Computed values

one-shot HSE06 on r²SCAN+rVV10 orbitals and geometries gives a free-standing (112) film of 3 cation layers cut from tetragonal (P42/nmc) ZrO2 (indexed on a 3.6 × 3.6 × 5.2 Å cell, bare, held to its symmetry) (remark: not checked against measurements; keeps its phase only while its symmetry is held) a surface energy per unit area (mean of both faces) of 1.69 J m⁻² and an energy with respect to the bulk monoclinic (P21/c) phase of 1399.6 meV per cation.
HSE06 on r²SCAN+rVV10 geometries predicts that a free-standing (110) film of 8 cation layers cut from polar orthorhombic (Pca21) Hf0.5Zr0.5O2 (polar axis c, Hf and Zr in alternate planes, with 1 × (O replaced by NH) on each face per 37 Å² cell) (remark: not checked against measurements) has a surface energy per unit area (mean of both faces, relative to the crystal and free NH3 and H2O at 0 K) of 2.07 J m⁻², a ΔE vs. bulk m-phase (P21/c) and free NH3 and H2O at 0 K of 660.8 meV per cation, a parent-crystal ΔE vs. bulk monoclinic (P21/c) of 67.1 meV per cation and a total-energy change per substitution of NH for O on the bare film, with uptake of NH3 and release of H2O (negative when energetically favoured) of 1.098 eV.
one-shot HSE06 on r²SCAN+rVV10 orbitals and geometries predicts that an unsupported 8-cation-layer (110) slab cleaved from ferroelectric o-HfO2 (Pca21) (c as the polar axis, uptake of 3 H2O per surface in a 36 Å² cell) (remark: the same calculation in r2SCAN+rVV10 missed its lab check) has a surface energy per unit area (mean of both faces, relative to the crystal and free H2O at 0 K) of -0.27 J m⁻² and a mean H2O uptake energy per molecule, relative to the adsorbate-free film (negative if downhill) of -1.474 eV.